DFT results

Compound; Space group; System; Functional; Remark; Result
an extra Al atom in amorphous Y2Si2O7; -; charge +3, mean over cells' lowest sites; r2SCAN; "this method missed its lab check; a learned potential made the glass"; distance between Al and the closest atom 1.80 Å
one additional Al atom in an amorphous borosilicate network with four B atoms per 15 Si atoms; -; q = +3, ensemble mean over amorphous models, lowest-energy site in each; r2SCAN; "this method missed its lab check; the glass is a bond-switching model"; distance between Al and the closest atom 1.85 Å
Ir; Fm-3m; Al solute substituting for Ir at the 60° dislocation with Burgers vector 1/2⟨110⟩, dislocation with b = 1/2⟨110⟩ lying along ⟨110⟩ in the (111) slip plane, defect–image distance 8.1 Å along the line; PBEsol; -; "nearest-neighbor distance of Al at the dislocation core 2.6 Å; Löwdin charge on Al at the dislocation core -0.52 e; separation between the most favourable binding site and the centre of the dislocation core 4.2 Å; ΔV/V (Voronoi) of its most favorable site in the clean core 8.2 %"